First-principles data

SrCuO2 (Cmcm), Co substituting for Cu, 1 in 8
functional: r2SCAN meta-GGA
largest spin moment on one atom: 2.023 μB

orthorhombic IrMoO5 (Amm2, orthorhombic), Ta at the Ir position (Ta_Ir), 1 in 4
functional: DFT-LDA
remark: doubtful
density of states within about 0.4 eV of the Fermi level: 0.335 states/eV per atom

trigonal TaVN (P3m1, trigonal)
functional: GGA-PBEsol
density of states within about 0.4 eV of the Fermi level: 0.498 states/eV per atom

Zr4NbN4 (I4/m)
functional: GGA-PBEsol
remark: without LO-TO splitting
highest zone-center phonon frequency: 583 cm-1